Calculated properties

A W atom (in a molecule with no bond to the surface; bonded to 6 Cl) of intact adsorbed WCl6 on am-SiO2 with a surface OH concentration of 4.1 per nm² (coverage 0.69 × 10¹⁴ cm⁻²) was studied in r2SCAN ΔSCF on r2SCAN+rVV10 geometries (remark: its lab check passed, but had no case like this; one small patch, and a learned potential made the glass; the surface is metastable, as it has a lower form; its calibration, in a metal, may not carry over; less sure, as electrons probably drifted into a level that the hole pulls down; functionals disagree widely; less sure for a transition metal in a compound), where its core-level W 4f7/2 binding energy (from the vacuum level of the adsorbate-free surface, calibrated to one measured line) equals 42.56 eV.
Within r2SCAN ΔSCF on r2SCAN+rVV10 geometries, a surface W atom (bonded to H and 10 W, and to C of the adsorbate; level with the adsorbate-free surface's top heavy atom; one of 2 alike) beside the adsorbed product of the step NMe2* → NMe* + CH3* (earlier: NMe2 is adsorbed alone) on bare W(110) slab (coverage 0.88 × 10¹⁴ cm⁻²) (remark: its lab check passed, but had no case like this; the product may have lower forms) is found to have a core-level W 4f7/2 binding energy (from the Fermi level, calibrated to one measured line) of 31.24 eV, a core-level W 4f7/2 binding-energy shift (relative to the substrate's own line) of -0.15 eV, an initial-state part of the W 4f7/2 shift (relative to the substrate's own line) of 0.03 eV and a final-state (screening) part of the W 4f7/2 shift (relative to the substrate's own line) of -0.18 eV.